DFT results

| formula | symmetry | functional | V/N [Å³/atom] |
|---|---|---|---|
| NiAs-type TiAs | P63/mmc | optB86b-vdW | 17.5 |